Simulation summary

At the PBEsol+D3(BJ) level, a silicon dopant on a gallium site (SiGa) (site 2 of 3) in GaInN₂ (#8) (1 in 9) (remark: doubtful: it includes the strain energy of another functional's geometry) shows a substitution energy E_sub of -0.69 eV.

According to PET-OMAD-S (machine-learned potential), Nb substituting for Hf in HfWCN (P3m1) (1 in 9) has a substitution energy E_sub of 0.02 eV.

At the PET-OMat-S (machine-learned potential) level, a cadmium dopant on a lithium site (CdLi) in Ta₂PbLi₂O₇ (#139) (1 in 4) shows a substitution energy E_sub of 3.51 eV.

At the SevenNet-l3i5 (machine-learned potential) level, a germanium dopant on a silicon site (GeSi) (next to 2 Mo, 6 Si and 4 Ti) in MoTiSi₂ (#25) (1 in 16) (remark: doubtful: it relaxed to a cell whose proportions differ from the given one's by over 8%) shows a substitution energy E_sub of 0.30 eV.

At the DFT-PBE level, a lithium dopant on a cadmium site (LiCd) in cadmium metasilicate (#155) (1 in 8) shows a substitution energy E_sub of -1.61 eV.

At the DFT-PBEsol level, Si substituting for P (site 3 of 3) in Ga4Al2P3As3 (P3m1) (1 in 9) shows a substitution energy E_sub of 1.76 eV.

According to DFT (LDA), an antimony dopant on a tin site (SbSn) in SnSi₇ (#146) (1 in 4) (remark: doubtful: it includes the strain energy of another functional's geometry) has a substitution energy E_sub of 0.30 eV.

At the revPBE level, a bismuth dopant on an antimony site (BiSb) in marcasite-type nickel diantimonide (1 in 16) (remark: doubtful: it includes the strain energy of another functional's geometry) shows a substitution energy E_sub of 0.34 eV.